Computed values

The (001) surface of Pb2STe [C2/m] (14.3 Å film) was studied in LDA, where its ionization energy equals 4.34 eV. NbLi3O4 (110) [Pmn2_1] (8.5 Å film) was studied in rev-vdW-DF2, where its ionization energy equals 6.58 eV. The (010) surface of SrCaMgP2 [Cmc21] (8.2 Å film) was studied in GGA-PBEsol, where its ionization energy equals 2.94 eV. Within HLE16, CrSc2H6 (111) [Fm-3m] (3.7 Å film) is found to have an ionization energy of 3.77 eV. Within HLE16, the (11-20) surface of K3Cl2I [P-3m1] (6.9 Å film) is found to have an ionization energy of 6.15 eV. TiV2O5 (001) [Cmcm] (14.6 Å film) was studied in HSE, where its ionization energy equals 4.84 eV. The (001) surface plane of monteponite (CdO) (21.2 Å film) was studied in r²SCAN, where its ionization energy equals 5.01 eV. Within HSE, CaGeO3 (11-20) [R-3] (5.2 Å film) is found to have an ionization energy of 7.11 eV. wolframite-type NbInO4 (010) (11.6 Å film) was studied in SCAN+rVV10, where its ionization energy equals 7.30 eV. A two-dimensional crystal of PtSe2 [R-3m] (1 layer) was studied in MS-PBEl, where its ionization energy equals 5.63 eV. Within r²SCAN, a (001)-cut slab of GaNbF6 (about 13 Å thick (on the ordered crystal's own axes)) is found to have an ionization energy of 7.55 eV. AlIn2PSb2 (100) [I-4m2] (4.4 Å film) was studied in HSE, where its ionization energy equals 5.21 eV. Within LDA, a sheet of HgPtCl6 [C2/m] (1 layer) is found to have an ionization energy of 6.68 eV. A sheet of CdI2 [P-3m1] (3 layers) was studied in HSE06+D3, where its ionization energy equals 6.99 eV. The (010) surface of GaAlAsSb [Pmm2] (10.5 Å film) was studied in r²SCAN, where its ionization energy equals 4.92 eV. Within r2SCAN+D3(BJ)-ATM, AuNa3O2 (100) [P4_2/mnm] (14.5 Å film) is found to have an ionization energy of 3.66 eV. Within HSE, AlGaInP3 (110) [Cmc2_1] (7.7 Å film) is found to have an ionization energy of 6.00 eV. Within GGA-PBEsol, tetragonal scheelite VBiO4 (101) (14.0 Å film) is found to have an ionization energy of 5.99 eV. CuLaO3 (100) [P2_1/c] (12.8 Å film) was studied in GGA-PBEsol, where its ionization energy equals 4.35 eV. Within HISS, ordered Hg0.5Zn0.5S (010) [Pna2_1] (11.9 Å film) is found to have an ionization energy of 6.83 eV. Within GGA-PBEsol, S(Te) (q = 0) (site 4 of 4) in a sheet of Ga6Te4SeS (60-atom cell) (remark: doubtful) is found to have an ionization energy of 5.31 eV. Within rVV10, a two-dimensional crystal of Mo3Nb2Se10 [Cm] (1 layer) is found to have an ionization energy of 5.56 eV. A two-dimensional crystal of PbAgI3 [Cmc2_1] (1 layer) was studied in HSE12s, where its ionization energy equals 7.01 eV. Cs2SiH6 (11-20) [P-3m1] (8.6 Å film) was studied in GGA-PBEsol, where its ionization energy equals 3.76 eV.